Simulation summary

a free-standing (100) film of 6 cation layers cut from non-polar orthorhombic (Pbcn) ZrO2, indexed on a 5.0 × 5.6 × 5.2 Å cell, bare; HSE06 on r²SCAN+rVV10 geometries (remark: this method missed its lab check; the Pbcn crystal isn't quite a minimum; it may have no barrier to the lower form; only metastable; the k-mesh can miss a band edge); bulk-based ionization potential (IP) of the surface with higher E_vac: 8.95 eV; ionisation energy I from bulk E_v at the face with lower E_vac: 8.95 eV
a free-standing (101) film of 5 cation layers cut from tetragonal (P42/nmc) HfO2, indexed on a 3.6 × 3.6 × 5.2 Å cell, 2×1 cell, bare; one-shot HSE06 on r²SCAN+rVV10 orbitals and geometries (remark: this method missed its lab check; the k-mesh can miss a band edge); ionisation energy I from bulk E_v (mean of top and bottom faces): 8.39 eV
free-standing (111) slab of polar orthorhombic (Pca21) Hf0.5Zr0.5O2 with 5 cation layers, polar axis c, Hf and Zr in alternate planes, with 2 × (OH⁻ added on the positive face and H⁺ added on the negative face) per 45 Å² cell; one-shot HSE06 on r²SCAN+rVV10 orbitals and geometries (remark: this method missed its lab check; it may have no barrier to the lower form; sensitive to the arrangement of H; only metastable; the k-mesh can miss a band edge); ionization energy (IE) from the bulk VBM at the face with positive polarization charge: 6.51 eV; bulk-based ionization potential (IP) of the negative polar face: 6.23 eV